Task: estimate the scalar-relativistic MP2 result for the Os + Os system (two neutral atoms in free space) (unrestricted formalism, lowest electronic state obtained) (remark: unlike r2SCAN's).
Answer: number of excess majority-spin electrons at a distance of 1.3 Å 4 and number of excess majority-spin electrons at a distance of 2 Å 2

Task: estimate the B2GP-PLYP-D3(BJ)//ωB97X-D3(BJ) result for the appearance of H⁺ from gaseous MnH(CO)2 under electron impact (co-products: Mn(CO)2 + 2 e⁻) (remark: not checked against measurements; a ground state's spin is unsure; spin-contaminated).
Answer: thermodynamic threshold (T = 0 K) 15.60 eV

Task: estimate the r²SCAN with HSE06 band edges result for the point defect Bi<sub>Si</sub> in hexagonal MoSi<sub>2</sub> (chemical potentials referenced to the elemental phases) (remark: an unsure finite-size correction; not checked against measurements).
Answer: formation energy with the Fermi level at midgap 4.82 eV and equilibrium charge state for a mid-gap Fermi level 1 e

Task: estimate the DFT (r2SCAN) result for the Si primary knock-on atom (PKA) in Si (Fd-3m, No. 227) (PKA coordinated by 4 Si, 144-atom supercell, 0 K, recoil direction [0.33 0.32 1], 30° from the direction to a bonded neighbor, impact parameter 1.2 Å with the Si atom 2.0 Å ahead, single trajectory, PKA energy 24.8 eV) (remark: not checked against measurements).
Answer: maximum potential energy along the trajectory relative to the perfect crystal 21.75 eV

Q: What does optB88-vdW//rev-vdW-DF2 give for the reaction Ir(Me-amd)(CO)2* → Ir(CH3NC(CH2)NCH3)(CO)2* + H* on Si-terminated IrSi(011) (axes b < a < c) (Me-amd: N,N'-dimethylacetamidinate) (remark: the same calculation in rev-vdW-DF2 missed its lab check)?
A: The activation barrier relative to the adsorbed reactant is 1.15 eV and the saddle-point energy with respect to the gaseous reactant is -2.27 eV.

Task: estimate the DFT (r2SCAN) result for an O atom (bonded to 4 Zn; 3.24 Å from the defect) at interstitial H (charge -1; as a hydroxyl; nearest metals Zn at 2.3 Å, Zn at 2.4 Å, Ga at 2.5 Å, Zn at 2.5 Å and Zn at 2.6 Å) in amorphous oxide of Ga and Zn in the atomic ratio 1:5 (remark: not checked against measurements; a learned potential made the glass; it may ionize in a larger cell; metals trap two of the electrons, and in HSE06 such forms are almost never as stable as charge +1; includes a lasting rearrangement of the glass; without the cell's charged background, about 0.2 eV higher per unit of positive charge; with the core hole its sign may differ).
Answer: initial-state chemical shift of the O 1s binding energy from its mean in the defect-free film 0.14 eV and initial-state ΔBE(O 1s) vs. the same atom without the defect -0.23 eV

Task: estimate the transition-state theory on rev-vdW-DF2 with r²SCAN+rVV10's prefactor result for a single Zn adatom on bare monoclinic ZrO2(-111) (remark: the same calculation in r2SCAN+rVV10 missed its lab check on barriers; the prefactor is assumed, and may be tenfold off).
Answer: adatom hop rate per path along the second-easiest diffusion direction at 25 °C 3.5e+11 s⁻¹ and adatom hop rate per path along the second-easiest diffusion direction at 100 °C 7.7e+11 s⁻¹

Task: estimate the transition-state theory on HSE06-D3(BJ)//r²SCAN+rVV10 result for the reaction OH* + BuNH2 → C4H10N* + H2O (BuNH2 = butylamine) on methylated a-SiO<sub>2</sub> representing SiOCH, with surface densities of 2.8 nm⁻² for Si-CH<sub>3</sub> and 1.4 nm⁻² for OH (in-plane cell area 1.45 nm², pressure of the gas 10 Pa) (remark: r2SCAN+rVV10 missed its lab check on sticking probabilities; one patch of a glass that a learned potential made; the slab may have a lower form).
Answer: Arrhenius activation energy at 250 °C, relative to the adsorbed state 1.53 eV, log10 of the first-order rate constant for reaction of the adsorbed species, in s⁻¹, at 250 °C -2.3, lg(k<sub>rev</sub>/s⁻¹), T = 250 °C 3.7 and log10 of the reaction probability at 250 °C -10.4